ligand-exchange pathway from HfI4 + SiH2Cl2 to HfClI3 + SiH2ClI in the gas phase by transition-state theory with Eckart tunneling on r²SCAN-D4//ωB97X-D3(BJ) (remark: not checked against measurements) -> log10 of the rate constant in cm³ molecule⁻¹ s⁻¹ (100 °C, high-pressure limit) -26.3, log10 of the rate constant in cm³ molecule⁻¹ s⁻¹ (200 °C, high-pressure limit) -23.8, log10 of the rate constant in cm³ molecule⁻¹ s⁻¹ (300 °C, high-pressure limit) -22.2, log10 of the rate constant in cm³ molecule⁻¹ s⁻¹ (400 °C, high-pressure limit) -21.0
*SiCl2I2 → *SiCl2I + *I on NiSi2(111) (Si-terminated) by RPBE//rev-vdW-DF2 -> energy of the transition state relative to the gas-phase reactant 0.90 eV
HfO2 in Pca21, Ti on Hf's site, net spin 2 μB at charge +2 and 1 μB at charge +1 by DD-r²SCAN (remark: the same atoms are lower as another defect) -> mass-weighted displacement ΔQ between the charge states (+2/+1) 3.60 amu^½ Å, largest displacement of an atom between the charge states (+2/+1) 0.19 Å
α-cristobalite SiO2(101) with 4.9 single silanols per nm², C atom (in C6H15HfO3; bonded to H, O and 2 C; one of 2 alike) of the adsorbed product of the step O-Hf(OiPr)3* + H2O → O-Hf(OH)(OiPr)2* + iPrOH (earlier: Hf(OiPr)4 monomer binds at O-H and loses OiPr as iPrOH), coverage 0.61 per nm² by HSE06 ΔSCF on r²SCAN+rVV10 geometries (remark: not checked against measurements; the product may have lower forms) -> core-level C 1s binding-energy shift (relative to C bonded to H, O and 2 C in gaseous Hf(OiPr)4) 0.22 eV
dissociation step *CNH → *NH + *C on the (321) facet of Mo by harmonic transition-state theory on optB88-vdW//rev-vdW-DF2 (remark: the same calculation in rev-vdW-DF2 missed its lab check on barriers) -> log10 of the forward rate constant in s⁻¹ (200 °C) 4.9, log10 of the forward rate constant in s⁻¹ (300 °C) 6.4, log10 of the forward rate constant in s⁻¹ (400 °C) 7.4, log10 of the backward rate constant in s⁻¹ (300 °C, per site at unit coverages) -0.7
pristine Cu(111), Cl atom (bonded to 3 Cu of the surface; one of 2 alike) of reacted GaCl3 (split into ClGa (on Cu) and 2 × Cl (on Cu)), 1.14 nm⁻² coverage by r²SCAN on r²SCAN+rVV10 geometries (remark: other products may be lower) -> Bader charge of Cl (ground state) -0.53 e, Bader charge of Cl (with the core hole, counting its charge) -0.02 e, adsorbate's gain of Bader electrons with the core hole (which overstates the charge transfer) 0.56
the reaction Si2* → 2 Si* on Ni/Si-terminated NiSi(111) by harmonic transition-state theory on rev-vdW-DF2 (remark: this method missed its lab check on barriers; an adsorbate's atoms are at most weakly bonded to each other; the barrier may be far too high, as the path may not begin at the reactant's lowest pose) -> log10 of the forward rate constant in s⁻¹ (200 °C) 5.3, log10 of the forward rate constant in s⁻¹ (300 °C) 6.6, log10 of the forward rate constant in s⁻¹ (400 °C) 7.5
ZrTiAs in I4/mmm, #139 by DFT (r2SCAN) -> lattice constant a 3.779 Å, lattice constant c 14.871 Å [experiment: a = 3.793, c = 14.802 Å (La2Sb type)]
Hf0.5Zr0.5O2 in the polar orthorhombic Pca2_1 structure with Gd replacing 12.5% and Ti replacing 6.25% of the cations, charge-balanced by vacancies on 3.12% of the O sites, zero stress, single Hf13Zr13Gd4Ti2O62 SQS, homogeneous polarization switching via Pbcm, O ions crossing the cation planes by r²SCAN+rVV10 (remark: not checked against measurements; the polar phase is strongly distorted) -> switching barrier 142.8 meV per formula unit, energy of the reversed state relative to the start, with the dopants left in place 45.1 meV per formula unit, spontaneous polarization (half the charge switched along c) 69.9 μC/cm²
gas-phase electron-impact dissociative ionization TeS + e⁻ → S⁺ + Te + 2e⁻ by B2GP-PLYP-D3(BJ)//ωB97X-D3(BJ) (remark: not checked against measurements) -> thermochemical threshold energy at 0 K 13.49 eV
pseudomorphic V/Fe(100) by r²SCAN+rVV10 (remark: this method missed its lab check on wetting) -> energy per atom to add monolayer 1 from the unstrained bulk metal (negative if it wets) -0.03 eV, energy per atom to add monolayer 2 from the unstrained bulk metal -0.03 eV, change in surface energy from the first monolayer, against the bulk metal -0.06 J/m², binding energy per atom of the first monolayer against free atoms (positive if bound) 4.94 eV, energy per atom to bury the first monolayer under the substrate's top layer 0.02 eV
Si in Fd-3m, #227, shear plane (111), shear direction [-1-12], remaining stresses zero by DFT (r2SCAN) (remark: not checked against measurements; approximate; only a few wavevectors were tested) -> true stress at the first instability (an elastic one) 13.7 GPa, engineering shear strain at the first instability 23.4 %
Sn substituting for Al at the Σ5 (310)[001] symmetric tilt grain boundary in θ-CuAl2, solute replacing Al at 1.5 Å from the GB plane, coverage of 1 atom per 0.91 nm² by DFT (r2SCAN) (remark: not checked against measurements) -> segregation energy from a substitutional site in bulk CuAl2 (negative if bound) 0.00 eV
amorphous Ga-Zn oxide (Ga:Zn = 2:1), Ga atom (bonded to 4 O at 1.83 to 1.90 Å), defect-free, quenched sample 2 by DFT (r2SCAN) (remark: such values missed their lab check; a learned potential made the glass) -> quadrupole coupling C_Q of ⁷¹Ga -15.0 MHz, field-gradient asymmetry η 0.47
InGaZnO4 in P2/m, #10, O-site vacancy paired with a N atom occupying an O lattice site (V_{O}–N_{O}), Ga and Zn ordered in rows, charge 0, spin 1/2, on the O site with 2 Ga and 2 Zn at a mean 1.99 Å and the O site with 2 Ga and 2 Zn at a mean 2.03 Å, about C1 symmetry, nucleus: In with 6 O at 2.16 to 2.24 Å, 4.85 Å from the atom with the most spin by hybrid DFT (HSE06) (remark: this charge is never the stable one; the isotropic part lacks core polarization) -> principal ¹¹⁵In hyperfine value (smallest in size) 40.6 MHz, principal ¹¹⁵In hyperfine value (middle in size) 40.8 MHz, principal ¹¹⁵In hyperfine value (largest in size) 42.3 MHz
AlN(10-10) passivated with one NH2 group on every outermost Al and one H atom on every outermost N, band of the bend of NH bonded to three Al (the higher in wavenumber of 2 such; 2 modes per cell) at the reacting site before the step N-H* + HfCl4 → N-HfCl3* + HCl, simulation cell of 0.9 nm² by HSE06-D3(BJ) -> harmonic wavenumber (intensity-weighted mean) 1019 cm-1
an isolated pair of neutral C and Sn atoms, lowest electronic state found, head-on collision, by centre-of-mass energy by scalar-relativistic PBE0 (remark: not checked against measurements) -> distance of closest approach (at 1 eV) 1.539 Å, distance of closest approach (at 3 eV) 1.464 Å, distance of closest approach (at 10 eV) 1.309 Å, distance of closest approach (at 30 eV) 1.104 Å, distance of closest approach (at 100 eV) 0.848 Å, distance of closest approach (at 300 eV) 0.634 Å
polar orthorhombic (Pca21) Hf0.5Zr0.5O2 with Ga on 12.5% of the cation sites and compensating vacancies on 3.12% of the O sites, (111) film at +2% biaxial strain, one quasi-random Hf14Zr14Ga4O62 cell by DFT (LDA) (remark: not checked against measurements; the polar phase is strongly distorted) -> lattice constant a 5.214 Å, lattice constant b 4.995 Å, lattice constant c 5.071 Å
Σ13 (320)/[001] symmetric tilt CSL boundary in an fcc Rh bicrystal by DFT (PBEsol) (remark: not checked against measurements) -> work of separation 4.34 J/m²
amorphous indium gallium zinc oxide with an atomic ratio of In:Ga:Zn = 1:3:6, O atom (of a hydroxyl; neighbours Ga at 1.97 Å (which has 4 O), Zn at 2.09 Å (4 O), In at 2.52 Å (4 O); H at 0.999 Å; 1.0 Å from the defect) at interstitial H (charge -1; as a hydroxyl; nearest metals Ga at 2.4 Å, Zn at 2.6 Å, In at 2.7 Å, In at 2.7 Å and Zn at 3.0 Å) by HSE06 ΔSCF on r²SCAN geometries (remark: a learned potential made the glass; metals trap two of the electrons, and in HSE06 such forms are almost never as stable as charge +1; without the cell's charged background, about 0.2 eV higher per unit of positive charge) -> core-level O 1s binding-energy shift (relative to its element's mean in the defect-free film) 1.37 eV
Ta in Im-3m, #229, freestanding NW (wire axis ∥ [111], D = 1.24 nm), 19-atom repeat unit, axial transport at 300 K by PBEsol + non-self-consistent spin-orbit coupling on rescaled r²SCAN geometries (remark: not checked against measurements; functionals differ widely on its moments) -> ballistic conductance 13.7 G₀, ballistic conductance per cross-sectional area 0.896 ×10¹⁵ S/m², ratio to the bulk's ballistic conductance per area 0.494, ratio to the bulk's conductivity (at the same constant relaxation time) 0.257
wurtzite GaN in P63mc, #186, Li atom occupying a Ga lattice site (Li_{Ga}), spin magnetic moments of 1 and 0 μB in charge states -1 and -2, respectively by DD-r²SCAN -> transition level above valence band (-1/-2) 1.45 eV, transition level below conduction band (-1/-2) 2.24 eV
amorphous indium-zinc oxide (2:1 In:Zn), O atom (bonded to 4 In; to 3 In without the defect; 3.81 Å from the defect) at an O vacancy (charge +2; the missing O was bonded to 4 In; nearest metals In at 2.0 Å, In at 2.1 Å, In at 2.3 Å, In at 2.6 Å and In at 3.4 Å) by HSE06 on r²SCAN geometries (remark: such values missed their lab check; a learned potential made the glass) -> quadrupole coupling C_Q of ¹⁷O 1.48 MHz
gaseous CoCp(CO)(N2) by r²SCAN-D4//PBE0-D3(BJ) (remark: a ground state's spin is unsure) -> energy of the triplet relative to the singlet 63.6 kJ/mol
an O vacancy with 2 N in place of 2 O beside it near the interface of amorphous Al2O3 on amorphous InGaZnO4, 5.1 Å into the amorphous Al2O3 from interface 1 by hybrid DFT (HSE06) (remark: one site in one model; the glass itself may hold the carrier; includes a wider rearrangement of the stack; this method missed its lab check) -> transition level above valence band of amorphous InGaZnO4 (+4/+3) 0.48 eV, transition level above valence band of amorphous InGaZnO4 (+3/+2) 1.88 eV
amorphous Ga2O3, Ga atom (neighbours O at 1.85, 1.86 and 1.90 Å; nearest metal Ga at 2.87 Å; 1.68 Å from the defect) with the most spin in its sphere at an O vacancy (charge +1; the missing O was bonded to 3 Ga; nearest metals Ga at 1.7 Å, Ga at 2.0 Å, Ga at 2.3 Å, Ga at 3.1 Å and Ga at 3.6 Å) by DFT (r2SCAN) (remark: not checked against measurements; a learned potential made the glass; this method's Ga and In couplings were 30 to 70% too small in two measured radicals; the isotropic part lacks core polarization; this form is never the stable one in HSE06) -> isotropic ⁶⁹Ga hyperfine coupling 1937 MHz, principal ⁶⁹Ga hyperfine value (smallest in size) 1869 MHz, principal ⁶⁹Ga hyperfine value (middle in size) 1876 MHz, principal ⁶⁹Ga hyperfine value (largest in size) 2067 MHz
diffusion of the interstitial O in bulk CsCl-type RuAl by RPBE (remark: not checked against measurements) -> migration barrier 1.26 eV
CH3CHCHC adsorbed on Ru(0001) by rev-vdW-DF2 (remark: this method missed its lab check) -> formation energy (against CH4(g) and H2(g)) 2.67 eV
SnF4 (001), reaction Sn* + 4 F* + 4 Al(CH3)3(g) → Sn vacancy + Sn(CH3)4(g) + 4 AlF(CH3)2(g) at a top Sn atom (originally bonded to 6 F), cell area 1.65 nm² by r²SCAN+rVV10 (remark: this method missed its lab check on which materials etch) -> overall reaction energy per atom removed -0.78 eV
thermal ALD of MoSi2 on Si-terminated tetragonal MoSi2(112) from Mo(N(CH3)2)4, then SiH2I2, doses: 10 Pa for 2 s then 100 Pa for 10 s, with 5 s purges by a mean-field microkinetic model on r²SCAN+rVV10//rev-vdW-DF2 (worse than guessing on published processes) (remark: this model missed its lab check; growth from the precursor alone may be false; the model has no sink for the precursor's carbon, so any that stays limits growth; self-limited growth, off the film's composition; not yet steady) -> net Mo growth per cycle (200 °C) 0.56 atoms/nm², net Si growth per cycle (200 °C) 0.00 atoms/nm²
Si27C18O45H54 supercell representing low-k OSG (SiCOH) with 2 terminal methyls per 3 Si, reaction Si-O + HBr → Si-Br + H-O of one molecule with one Si-O bond, single typical site: bond length 1.62 Å, Si under attack with 4 O neighbors, departing O with 2 Si neighbors and a bond angle of 139° by PBE0-D3(BJ) on r²SCAN+rVV10 geometries (remark: barely checked against measurements; the glass is a bond-switching model; probably about 0.2 eV too low, to judge by coupled cluster on molecules) -> transition-state energy (relative to the free gas and the empty glass) 1.19 eV, activation barrier (from the molecule's lowest state beside the bond) 1.60 eV
gas-phase reaction Mo(NtBu)2H(NMe2) → Mo(NtBu)2 + HNMe2 by CCSD(T)//PBE0-D3(BJ) (remark: not checked against measurements; a ground state's spin is unsure) -> reaction enthalpy at 298 K 282.2 kJ/mol